DFT results

## methylated amorphous SiO2 (a model of SiOCH), with 2.8 Si-CH3 and 1.4 OH per nm², HfI4 adsorbed, 1.45 nm² cell
rev-vdW-DF2//r²SCAN+rVV10 results
remark: not checked against measurements; one patch of a glass that a learned potential made; the slab may have a lower form
molecular adsorption energy (negative if bound): -0.74 eV

## bare Ir(111), H2 adsorbed, 1.02 nm² cell
RPBE//r²SCAN+rVV10 results
remark: not checked against measurements
molecular adsorption energy (negative if bound): 0.05 eV